{"compound": "Li2InAlSeS3", "space_group": "P1", "system": "-0.8% biaxial strain in the (001) plane", "method": "BEEF-vdW", "average volume per atom [Å³/atom]": 22.3}
{"compound": "B20 PtAl", "system": "+2.4% strain applied along the [111] axis", "method": "r²SCAN", "average volume per atom [Å³/atom]": 14.6}
{"compound": "RbCdBiI6", "space_group": "P312", "system": "P = 4.5 GPa", "method": "DFT-LDA", "average volume per atom [Å³/atom]": 36.0}
{"compound": "InGaN2", "space_group": "R3m", "method": "GGA-PBEsol", "average volume per atom [Å³/atom]": 13.4}
{"compound": "SrPtSi3", "space_group": "Fmm2", "method": "HSE", "average volume per atom [Å³/atom]": 18.4}
{"compound": "AlInO2Cl2", "space_group": "Pmm2", "method": "PBEsol+D3(BJ)", "average volume per atom [Å³/atom]": 16.5}
{"compound": "ScRhGaAl4", "space_group": "P4/mmm", "method": "r²SCAN", "average volume per atom [Å³/atom]": 16.8}
{"compound": "Ti2HfZn3", "space_group": "P4/mmm", "method": "r²SCAN", "average volume per atom [Å³/atom]": 16.0}